Simulation summary

Q: What does DFT (PBEsol) give for MnNi7 in Fm-3m?
A: The density of states within about 0.2 eV of the Fermi energy is 1.253 states/eV per atom, the spin polarisation near the Fermi level is -52.18 %, the G$_{VRH}$ is 108.8 GPa, the Young's modulus (Voigt–Reuss–Hill average) is 279.8 GPa, the elastic constant C$_{11}$ is 305.5 GPa and the elastic constant C$_{12}$ is 173.8 GPa.

Q: What does DFT (PBEsol) give for cinnabar-type HgTe (+1% biaxial strain in the (11-20) plane)?
A: The lowest Γ-point phonon frequency excluding acoustic modes (imaginary reported as negative) is 20.51 cm^-1.